Computed values

| Compound | Case | Functional | Remark | min. O-Hf bond distance [angstrom] | d_max(O–Hf) [angstrom] | Surface–adsorbate O–Si bond length [angstrom] |
|---|---|---|---|---|---|---|
| hydroxylated monoclinic HfO₂(1̄11) surface (2.3 terminal OH/nm², 2.3 bridging OH/nm²) | surface O atom (bonded to 3 Hf, and to Si of the adsorbate; 1.4 Å below the adsorbate-free surface's top heavy atom) beside intact adsorbed SiH2(NMe2)2, at a coverage of 0.76/nm² | r2SCAN+rVV10 | a bond of the surface opens | 2.21 | 2.32 | 1.72 |